First-principles data

| formula | symmetry | system | functional | remark | result |
|---|---|---|---|---|---|
| F at a subsurface interstitial site of W(100) | - | 1.2 F atoms/nm², most stable site 2.15 to 4.3 Å deep | RPBE on rescaled rev-vdW-DF2 geometries | the same calculation in rev-vdW-DF2 missed its lab check on pure metals | absorption energy of fluorine with respect to gaseous HF minus half a molecule of H$_{2}$ (negative values are exothermic) 5.95 eV; energy relative to adsorbed F 7.56 eV |
| rutile SnO2 | P42/mnm | Ir on Sn's site, charge +2, spin 1/2, about D2h symmetry, nucleus: Sn with 6 O at 2.04 to 2.24 Å, 3.77 Å from the atom with the most spin, mean of 4 alike | HSE06 | the isotropic part lacks core polarization | smallest-magnitude principal value of the ¹¹⁹Sn hyperfine tensor 4.14 MHz; A(¹¹⁹Sn) principal value (middle in magnitude) 15.7 MHz; tin-119 hyperfine tensor eigenvalue with the largest absolute value 16.2 MHz |